First-principles data

Crystal  Space group  Method  Result
Ca7 Mn6 O20 Sr1 Ti2  P1  r²SCAN+U  Sr 4d contribution to N(EF) in states per eV per Sr atom 0.004; Ca 3d contribution to N(EF) in states per eV per Ca atom 0.003; Mn 3d contribution to N(EF) in states per eV per Mn atom 0.13; Ti 3d contribution to N(EF) in states per eV per Ti atom 0.003; O 2p contribution to N(EF) in states per eV per O atom 0.027
Ga2 Ti2 V1  P4/mbm  DFT (r2SCAN)  Ti 3d contribution to N(EF) in states per eV per Ti atom 0.63; V 3d contribution to N(EF) in states per eV per V atom 0.57; Ga 4s contribution to N(EF) in states per eV per Ga atom 0.004; Ga 4p contribution to N(EF) in states per eV per Ga atom 0.11